DFT results

Nb4AlC2 (space group P6_3/mmc, hexagonal) by r2SCAN => bulk elastic modulus 206 GPa
Ca3ScSi8 (space group P-4m2, tetragonal) by r2SCAN => bulk elastic modulus 71 GPa
YInO3 (space group I2_12_12_1, orthorhombic), wavelength: 213, thickness: 1000, diameter: 30, bias: 2, gap: HSE06, bands: semilocal by AMSET (on r2SCAN's bands) => electron mobility in the photodiode 181.5 cm²/(V s), photodiode hole mobility μh 8.1 cm²/(V s)
Ag2CdSiSeS3 (space group Pc, monoclinic) by HSE06 with spin-orbit coupling => calculated Eg 2.32 eV
Mn5Fe4O12 (space group P-1) by r2SCAN+U => bulk elastic modulus 167 GPa
Sc4Sb3Te (space group P6_3/mmc, hexagonal) by r2SCAN+rVV10 => second-highest principal plasma energy divided by the highest 1, flat-surface solar absorptance 58 %, T_vis (daylight, 200 nm thick film) 0.00 %, plasmonic figure of merit −ε′/ε″ at 555 nm 0.00, optical reflectance for 555 nm light 42 %, reflectance contrast between polarisations at 555 nm 0 points
Mg3WN4 (space group Pmn2_1, orthorhombic) by DD-r2SCANH with spin-orbit coupling => calculated Eg 5.62 eV
In2SnTe (space group I-42d) by Boltzmann equation in r2SCAN (remark: without scattering by electrons) => ratio of maximum to minimum directional lattice thermal conductivity at 300 K from the Boltzmann transport equation with the r2SCAN functional 1.07, minimum over directions of the r2SCAN lattice thermal conductivity (LTC) at 300 K 3.99 W/(m K), mean κ_lat at T = 300 K obtained by solving the phonon Boltzmann equation with r2SCAN force constants 4.18 W/(m K)